Simulation summary

InSbO4 in Cmmm by an independent-particle absorption spectrum (r2SCAN+rVV10, shifted to HSE06's gap) -> calculated absorption onset offset E_onset − Eg 0.77 eV, birefringence Δn at 589 nm 0.101, optical constant n at 589 nm 2.00
ScHgCsSe₃ in No. 156, gap: HSE06, wavelength: 2000, thickness: 500 by an independent-particle absorption spectrum (r2SCAN, shifted to HSE06's gap) -> calculated absorption onset offset E_onset − Eg 0.04 eV, optical constant n at 2000 nm 2.60, birefringence Δn at 2000 nm 0.001